According to rev-vdW-DF2, an ordered monolayer of C6H6O (R-OH → RO* + ½ H2, R = phenyl) on unmodified ruthenium (0001) (4.54 molecules/nm², 2 per cell) (remark: this kind of calculation missed its lab check) has a coating thickness t (highest atom of the surface before coating to highest atom of the monolayer, H ignored) of 4.9 angstrom. At the rev-vdW-DF2 level, an ordered monolayer of the phosphonic acid C11H25O3P (R-PO(OH)2 → RPO3H* + ½ H2, R = undecyl) on unmodified tantalum (110) (3.72 molecules/nm², 2 per cell) (remark: this kind of calculation missed its lab check) shows a coating thickness t (highest atom of the surface before coating to highest atom of the monolayer, H ignored) of 12.7 angstrom. At the rev-vdW-DF2 level, an ordered monolayer of the alcohol C10H5F17O (R-OH → RO* + ½ H2, R = 1H,1H,2H,2H-perfluorodecyl) on unmodified iridium (111) (2.24 molecules/nm², 1 per cell) (remark: this kind of calculation missed its lab check) shows a coating thickness t (highest atom of the surface before coating to highest atom of the monolayer, H ignored) of 9.9 angstrom. According to rev-vdW-DF2, an ordered monolayer of the phosphonic acid C12H24F3O3P (R-PO(OH)2 → RPO3H* + ½ H2, R = 12,12,12-trifluorododecyl) on unmodified nickel (111) (4.81 molecules/nm², 1 per cell) (remark: this kind of calculation missed its lab check) has a coating thickness t (highest atom of the surface before coating to highest atom of the monolayer, H ignored) of 18.2 angstrom.